Simulation summary

r2SCAN on r2SCAN+rVV10 geometries predicts that the reaction W-O + NH3 → W-NH2 + H-O of one molecule with one W-O bond in WO₃ in the amorphous state (at the bond with the lowest transition state found) (remark: barely checked against measurements; a learned potential made the glass; its cells are open ones, with large voids; probably about 0.2 eV too low, to judge by coupled cluster on molecules; the search is unsure in glasses with a metal) has an activation barrier (from the molecule's lowest state beside the bond) of 1.14 eV.

r2SCAN gives an In atom (bonded to 5 O; 3.20 Å from the defect) at an O vacancy with one H 3.7 Å away (charge -1; as H on metal; the missing O was bonded to 1 In, 1 Ga and 2 Zn; the metals nearest to the vacant site are Zn at 1.6 Å, In at 2.0 Å, In at 2.2 Å, Zn at 2.3 Å and Ga at 3.0 Å) in amorphous phase of In-Ga-Zn-O with 4:2:3 cation stoichiometry (remark: such values missed their lab check, which had only other elements; a learned potential made the glass; it may ionize in a larger cell; metals trap two of the electrons, and in HSE06 such forms are almost never as stable as charge +1) a quadrupole coupling C_Q of ¹¹⁵In of 155 MHz and a field-gradient asymmetry η of 0.57.